crystal	symmetry	case	theory	remark	Hf-177 isotropic HFCC [MHz]	axial part (A∥ − A_iso)/2 of the ¹⁷⁷Hf hyperfine tensor [MHz]
HfO2	Pca21	Mg on Hf's site next to Ta on Hf's site, charge 0, spin 1/2, about C1 symmetry, nucleus: Hf with 7 O at 2.01 to 2.24 Å, 2.24 Å from the atom with the most spin	r²SCAN on HSE06 geometries	this charge is never the stable one; the electron may be partly the host's own; the isotropic part lacks core polarization	-15.8	-0.63